Computed values

Calculations on a (001) slab of beta-strontium disilicide (Si-terminated, with Sr beneath) with DFT (r2SCAN) yield a workfunction of 4.53 eV.
Calculations on the (001) surface of Y4InS2 [Cmcm] (ending in Y over S, Y and S) with r²SCAN+rVV10 yield a workfunction of 2.94 eV.
With DFT (r2SCAN), we obtain for a (010) slab of Nb₃MoO₈ [Cm] (Nb₃MoO₈-terminated, with Nb₃MoO₈ beneath) a workfunction of 3.69 eV.
With DFT (r2SCAN), we obtain for a (11-20) slab of Ir₃Se₈ [R-3] (Se-terminated, with Se and Ir₂Se₂ beneath) a workfunction of 5.37 eV.
With DFT (r2SCAN), we obtain for a (001) slab of La₅Si₃ [I4/mcm] (terminated by half a layer of Si, with 2 La beneath) a workfunction of 3.04 eV.
With DFT (r2SCAN), we obtain for a (010) slab of Zr₂S [Pnnm] (terminated by S (out of ZrS), with half a layer of Zr, Zr (out of ZrS), S, Zr, Zr₂S, Zr, Zr, Zr₂S, Zr, S, ZrS, 2 Zr, ZrS and S beneath) a workfunction of 3.53 eV.
With r²SCAN+rVV10, we obtain for the (001) surface of LiLaBi2 [P4/nmm] (ending in 2 Bi over La) a workfunction of 5.13 eV.
Calculations on a (100) slab of iron chromium sulfide [C2/m] (Cr-terminated, with 2 S beneath) with DFT (r2SCAN) yield a workfunction of 5.93 eV.
With DFT (r2SCAN), we obtain for the (0001) surface of Ni2Ga3 [P-3m1] (ending in Ga over Ni) a workfunction of 4.63 eV.
With DFT (r2SCAN), we obtain for a (110) slab of Pr₁₁Ni₄In₉ [Cmmm] (PrIn-terminated, with PrIn and In beneath) a workfunction of 3.27 eV.
Calculations on a (111) slab of TiCr₂ [Fd-3m] (Ti-terminated, with Cr beneath) with DFT (r2SCAN) yield a workfunction of 3.54 eV.
Calculations on a (001) slab of clinosafflorite (cobalt diarsenide) (As-terminated, with As and Co beneath) with DFT (r2SCAN) yield a workfunction of 4.98 eV.
With DFT (r2SCAN), we obtain for the (211) surface of NiHg4 [Im-3m] (ending in half a plane of Hg over NiHg2) a workfunction of 4.23 eV.
Calculations on a (110) slab of BaSrAs₆ [Cm] (terminated by half a layer of As, with Ba beneath) with r²SCAN+rVV10 yield a workfunction of 2.98 eV.
Calculations on a (100) slab of RuIrO₄ [Cmmm] (O-terminated, with RuIrO₂ beneath) with DFT (r2SCAN) yield a workfunction of 5.68 eV.
Calculations on a (121) slab of MnNi₄ [I4/m] (MnNi₄-terminated, with MnNi₄ beneath) with DFT (r2SCAN) yield a workfunction of 4.75 eV.
With DFT (r2SCAN), we obtain for a (010) slab of YCoAl₂ [Cmcm] (Y-terminated, with 2 Al beneath) a workfunction of 2.64 eV.
With DFT (r2SCAN), we obtain for a (210) slab of ZrTi₃N₄ [Pm-3m] (ZrTiN₂-terminated, with Ti₂N₂ beneath) a workfunction of 2.37 eV.
Calculations on a (001) slab of UFeSi [Pnma] (U-terminated, with Si beneath) with DFT (r2SCAN) yield a workfunction of 3.80 eV.
Calculations on a (001) slab of Sr₅Ge₃ [I4/mcm] (terminated by half a layer of Ge, with 2 Sr beneath) with DFT (r2SCAN) yield a workfunction of 3.55 eV.
Calculations on a (110) slab of Nb₃B₂ [P4/mbm] (terminated by half a layer of Nb, with Nb beneath) with DFT (r2SCAN) yield a workfunction of 3.63 eV. When Nb3B2 (P4/mbm) is measured, the work function is 3.37 eV (298 K).
With DFT (r2SCAN), we obtain for the (10-11) surface of ScTiN2 [R-3m] (ending in half a plane of Sc over N) a workfunction of 1.94 eV.
With DFT (r2SCAN), we obtain for the (001) surface of HfNi2Pt [P4/mmm] (ending in HfPt over 2 Ni) a workfunction of 4.44 eV.
Calculations on a (110) slab of Ag₃BiTe₄ [C2/m] (terminated by half a layer of Ag, with 2 Te beneath) with r²SCAN+rVV10 yield a workfunction of 5.12 eV.
Calculations on a (101) slab of CaHf₂Rh₃ [P4/mmm] (terminated by half a layer of CaRh, with Rh beneath) with DFT (r2SCAN) yield a workfunction of 3.27 eV.
With DFT (r2SCAN), we obtain for a (20-1) slab of wilkmanite (trinickel tetraselenide) (Ni-terminated, with Se beneath) a workfunction of 5.30 eV.
Calculations on a (100) slab of NbSiAs [P4/nmm] (terminated by half a layer of NbSiAs, with NbSiAs beneath) with DFT (r2SCAN) yield a workfunction of 4.64 eV.
With DFT (r2SCAN), we obtain for a (001) slab of Sr₂AuGa₇ [P4mm] (Ga-terminated, with 2 Ga and Au beneath) a workfunction of 4.14 eV.
With DFT (r2SCAN), we obtain for a (011) slab of NbFeGe [Amm2] (terminated by half a layer of Fe, with NbFeGe beneath) a workfunction of 4.29 eV.
With r²SCAN+rVV10, we obtain for a (101) slab of Cu₂InGaTe₄ [I-42m] (In-terminated, with Te beneath) a workfunction of 4.81 eV.
Calculations on the (101) surface of LaRhP [I41md] (ending in La over Rh) with DFT (r2SCAN) yield a workfunction of 2.42 eV.
Calculations on a (10-11) slab of TiP-type zirconium monoarsenide (terminated by half a layer of As, with As and Zr beneath) with DFT (r2SCAN) yield a workfunction of 4.35 eV.